DFT results

clean Si(100)-p(2×2) with buckled dimers, band of the antisymmetric deformation of CH3 bonded to C (mixed with the antisymmetric deformation of CH3 bonded to N; scissor of CH2 bonded to C and N; 8 modes per cell) at the reacting site after the step Hf(NEtMe)4 → Hf(NEtMe)3* + NEtMe*, in-plane cell area of 1.2 nm² / DFT-PBEsol (remark: not checked against measurements; the product may have lower forms; rough, from few k-points) / per-cell infrared absorption intensity summed over x and y in the surface plane: 95 km/mol
Ge(100)-(2×1), with one H on each dimer atom, band of the antisymmetric N-C stretch of CH3 bonded to N (mixed with the skeletal bend at Ge bonded to three Ge and N; rock of CH3 bonded to N; one mode per cell) at the reacting site after the step Ge-H* + SiMe3(NMe2) → Ge-NMe2* + SiHMe3, 1.3 nm² cell / r2SCAN+rVV10 (remark: not checked against measurements; this method's intensities are noisy on Si and Ge, and weak ones by twofold or more; the product may have lower forms) / IR intensity per cell with the field normal to the surface: 3.0 km/mol
alpha-cristobalite SiO2 (101) surface carrying 4.9 × 10¹⁴ single silanols/cm², band of the Si-O stretch of OH bonded to Si (mixed with the motion of the slab's own bonds; bend of OH bonded to Si; 2 modes per cell) at the reacting site after the step O-H* + SiH2I2 → O-SiH2I* + HI, in-plane cell area of 1.6 nm² / rev-vdW-DF2 (remark: not checked against measurements; the product may have lower forms) / IR intensity per cell with the field normal to the surface: 50 km/mol
hydroxyl-covered (0001) face of alpha-Al2O3 with 15.3 bridged OH groups/nm², band of the O-H stretch of OH bonded to two Al (the higher in wavenumber of 2 such; 3 modes per cell) at the reacting site before the step O-H* + SiMe3(NMe2) → O-SiMe3* + HNMe2, in-plane cell area of 1.4 nm² / DFT-PBEsol (remark: not checked against measurements; rough, from few k-points) / per-cell infrared absorption intensity summed over x and y in the surface plane: 14 km/mol
β-Si3N4(0001) with 6.0 NH2 and 6.0 NH per nm², band of the twist of NH2 bonded to Hf and Si (one mode per cell) at the reacting site after the step N-H* + Hf(NEtMe)4 → N-Hf(NEtMe)3* + HNEtMe, 1.5 nm² cell / r2SCAN+rVV10 (remark: not checked against measurements; the product may have lower forms) / IR intensity per cell with the field normal to the surface: 3.5 km/mol
(0001) face of 4H-SiC with each surface silicon capped by a single hydrogen atom, band of the rock of CH3 bonded to Si (the 2nd highest in wavenumber of 3 such; 2 modes per cell) at the reacting site after the step Si-H* + SiMe3(NMe2) → Si-SiMe3* + HNMe2, in-plane cell area of 1.0 nm² / DFT-PBEsol (remark: not checked against measurements; the product may have lower forms; rough, from few k-points) / per-cell infrared absorption intensity summed over x and y in the surface plane: 210 km/mol
hydroxylated monoclinic HfO2(-111), with 2.3 terminal OH and 2.3 bridging OH per nm², band of the bend of OH bonded to two Hf (the 3rd highest in wavenumber of 4 such; one mode per cell) at the reacting site after the step O-H* + WF6 → O-WF5* + HF, 1.3 nm² cell / r2SCAN+rVV10 (remark: not checked against measurements; the product may have lower forms; less sure, as it couples to atoms that were held) / IR intensity per cell with the field normal to the surface: 48 km/mol
H/Si0.5Ge0.5(001)-(2×1) (covered except at the reacting site), band of the Si-Si stretch of SiH3 bonded to Si (mixed with the motion of the slab's own bonds; 2 modes per cell) at the reacting site after the step Si2H6(g) → SiH3* + SiH3* (at the two atoms of one dimer (bare Si and bare Si)), in-plane cell area of 2.5 nm² / DFT-PBEsol (remark: not checked against measurements; the product may have lower forms) / IR intensity per cell with the field normal to the surface: 0.1 km/mol